DFT results

ScIn3N4 (Pm-3m), biaxial ε∥ = -4.5%, (001) plane
functional: PBE
volume: 12 Å³ per atom